Crystal  Space group  Method  Density of states at the Fermi level with spin-orbit coupling [per eV per atom]
Ca4RhAu3  R-3m  r2SCAN  0.51